According to r²SCAN, TaNi14Zn (P4/mmm) has an intraband plasma frequency of 3.33 eV, a √⟨v_F²⟩ of 2.24 ×10⁵ m/s, a λ × ρ_0 of 13.8 ×10⁻¹⁶ Ω m², an ω_p,min of 2.71 eV, a Drude plasma energy (maximum over directions) of 3.61 eV and a figure of merit ρλ along the optimal transport axis of 12.6 ×10⁻¹⁶ Ω m².
According to r²SCAN, the Pt-Cu-Zn-Sn compound PtCuZn₃Sn₂ (P6₃/mmc) has an intraband plasma frequency of 5.54 eV, a √⟨v_F²⟩ of 9.15 ×10⁵ m/s, a λ × ρ_0 of 16.5 ×10⁻¹⁶ Ω m², an ω_p,min of 4.16 eV, a Drude plasma energy (maximum over directions) of 6.11 eV and a figure of merit ρλ along the optimal transport axis of 14.0 ×10⁻¹⁶ Ω m².
According to r²SCAN, Zr4Ge3Si (Pm) has an intraband plasma frequency of 2.38 eV, a √⟨v_F²⟩ of 4.78 ×10⁵ m/s, a λ × ρ_0 of 43.3 ×10⁻¹⁶ Ω m², an ω_p,min of 2.37 eV, a Drude plasma energy (maximum over directions) of 2.39 eV and a figure of merit ρλ along the optimal transport axis of 41.8 ×10⁻¹⁶ Ω m².
At the r²SCAN level, the Zr-Fe-Pt compound Zr₄FePt (P4/mcc) shows an intraband plasma frequency of 2.44 eV, a √⟨v_F²⟩ of 1.87 ×10⁵ m/s, a λ × ρ_0 of 17.8 ×10⁻¹⁶ Ω m², an ω_p,min of 2.38 eV, a Drude plasma energy (maximum over directions) of 2.46 eV and a figure of merit ρλ along the optimal transport axis of 17.2 ×10⁻¹⁶ Ω m².
At the r2SCAN+rVV10 level, RhSbTe4 (P2/m) shows an intraband plasma frequency of 4.09 eV, a √⟨v_F²⟩ of 6.36 ×10⁵ m/s, a λ × ρ_0 of 20.8 ×10⁻¹⁶ Ω m², an ω_p,min of 3.76 eV, a Drude plasma energy (maximum over directions) of 4.40 eV and a figure of merit ρλ along the optimal transport axis of 17.9 ×10⁻¹⁶ Ω m².
At the r²SCAN level, the chromium palladium antimonide CrPd₅Sb (P4/mmm) shows an intraband plasma frequency of 3.68 eV, a √⟨v_F²⟩ of 4.24 ×10⁵ m/s, a λ × ρ_0 of 16.4 ×10⁻¹⁶ Ω m², an ω_p,min of 3.63 eV, a Drude plasma energy (maximum over directions) of 3.79 eV and a figure of merit ρλ along the optimal transport axis of 15.3 ×10⁻¹⁶ Ω m².
At the r²SCAN level, La5InAl2 (I4/mcm) shows an intraband plasma frequency of 1.84 eV, a √⟨v_F²⟩ of 2.33 ×10⁵ m/s, a λ × ρ_0 of 37.0 ×10⁻¹⁶ Ω m², an ω_p,min of 1.68 eV, a Drude plasma energy (maximum over directions) of 1.92 eV and a figure of merit ρλ along the optimal transport axis of 33.4 ×10⁻¹⁶ Ω m².
According to r²SCAN, BaMg6In2 (P4/mmm) has an intraband plasma frequency of 4.96 eV, a √⟨v_F²⟩ of 8.29 ×10⁵ m/s, a λ × ρ_0 of 17.3 ×10⁻¹⁶ Ω m², an ω_p,min of 4.78 eV, a Drude plasma energy (maximum over directions) of 5.31 eV and a figure of merit ρλ along the optimal transport axis of 15.9 ×10⁻¹⁶ Ω m².
According to r²SCAN, the Y-Cu-Al compound Y₃Cu₅Al₆ (Pmmn) has an intraband plasma frequency of 2.97 eV, a √⟨v_F²⟩ of 4.05 ×10⁵ m/s, a λ × ρ_0 of 24.8 ×10⁻¹⁶ Ω m², an ω_p,min of 1.80 eV, a Drude plasma energy (maximum over directions) of 4.01 eV and a figure of merit ρλ along the optimal transport axis of 14.6 ×10⁻¹⁶ Ω m².
According to r²SCAN, hcp Tc (P6₃/mmc) has an intraband plasma frequency of 8.37 eV, a √⟨v_F²⟩ of 6.54 ×10⁵ m/s, a λ × ρ_0 of 4.88 ×10⁻¹⁶ Ω m², an ω_p,min of 7.66 eV, a Drude plasma energy (maximum over directions) of 9.62 eV and a figure of merit ρλ along the optimal transport axis of 3.81 ×10⁻¹⁶ Ω m².
According to r²SCAN, the La-Ni-Ir compound La₂NiIr₂ (Immm) has an intraband plasma frequency of 3.10 eV, a √⟨v_F²⟩ of 4.28 ×10⁵ m/s, a λ × ρ_0 of 23.1 ×10⁻¹⁶ Ω m², an ω_p,min of 2.42 eV, a Drude plasma energy (maximum over directions) of 3.69 eV and a figure of merit ρλ along the optimal transport axis of 16.9 ×10⁻¹⁶ Ω m².
At the r²SCAN level, the Ti-V-Cr compound TiVCr (Imma) shows an intraband plasma frequency of 3.90 eV, a √⟨v_F²⟩ of 2.45 ×10⁵ m/s, a λ × ρ_0 of 8.78 ×10⁻¹⁶ Ω m², an ω_p,min of 3.49 eV, a Drude plasma energy (maximum over directions) of 4.30 eV and a figure of merit ρλ along the optimal transport axis of 7.59 ×10⁻¹⁶ Ω m².
According to r²SCAN, C1 Ge2 Ti2 Y2 (I4/mmm) has an intraband plasma frequency of 2.18 eV, a √⟨v_F²⟩ of 3.05 ×10⁵ m/s, a λ × ρ_0 of 35.0 ×10⁻¹⁶ Ω m², an ω_p,min of 2.12 eV, a Drude plasma energy (maximum over directions) of 2.30 eV and a figure of merit ρλ along the optimal transport axis of 33.3 ×10⁻¹⁶ Ω m².
At the r²SCAN level, the calcium iron cobalt boride CaFeCoB₂ (I4̄m2) shows an intraband plasma frequency of 1.56 eV, a √⟨v_F²⟩ of 1.63 ×10⁵ m/s, a λ × ρ_0 of 35.6 ×10⁻¹⁶ Ω m², an ω_p,min of 0.87 eV, a Drude plasma energy (maximum over directions) of 1.80 eV and a figure of merit ρλ along the optimal transport axis of 26.7 ×10⁻¹⁶ Ω m².
At the r2SCAN+rVV10 level, FrYbS2 (R-3m) shows an intraband plasma frequency of 0.53 eV, a √⟨v_F²⟩ of 0.98 ×10⁵ m/s, a λ × ρ_0 of 226 ×10⁻¹⁶ Ω m², an ω_p,min of 0.16 eV, a Drude plasma energy (maximum over directions) of 0.64 eV and a figure of merit ρλ along the optimal transport axis of 160 ×10⁻¹⁶ Ω m².
According to r²SCAN, the V-Mn-Fe compound V₃MnFe₂ (P4/mmm) has an intraband plasma frequency of 4.37 eV, a √⟨v_F²⟩ of 4.65 ×10⁵ m/s, a λ × ρ_0 of 12.7 ×10⁻¹⁶ Ω m², an ω_p,min of 4.16 eV, a Drude plasma energy (maximum over directions) of 4.48 eV and a figure of merit ρλ along the optimal transport axis of 12.2 ×10⁻¹⁶ Ω m².